beryllium copper sulfide (Be$_{3}$CuS$_{4}$) in P-43m was studied in GAM, where its bulk modulus equals 81 GPa.